Simulation summary

compound	case	method	remark	result
reaction Sc(acac)3* → Sc(CH3C(O)CHC(CH2)O)(acac)2* + H* on Sc/Si-terminated ScSi(010) (axes c < a < b)	acac: acetylacetonate	harmonic transition-state theory on optB88-vdW//rev-vdW-DF2	the same calculation in rev-vdW-DF2 missed its lab check on barriers	log10 of the rate constant of the forward reaction in s⁻¹ at 200 °C 6.6; log10 of the rate constant of the forward reaction in s⁻¹ at 300 °C 7.7; log10 of the rate constant of the forward reaction in s⁻¹ at 400 °C 8.6; log₁₀(k_−1/s⁻¹), reverse step, per site with θ = 1 for each reacting adsorbate, T = 300 °C 2.9; base-10 logarithm of the reactive sticking coefficient at 300 °C 0.0
bare Ag(111)	ordered monolayer of the carboxylic acid C12H24O2 (R-COOH → RCOO* + ½ H2, R = undecyl), 4.63 molecules per nm², 1 per cell	rev-vdW-DF2	not checked against measurements	reaction energy per molecule relative to the uncoated surface and gas-phase molecules (negative = favorable) -1.05 eV; monolayer formation energy per unit area from the uncoated surface and the gas (negative if favourable) -4.9 eV/nm²; Φ_bare 4.77 eV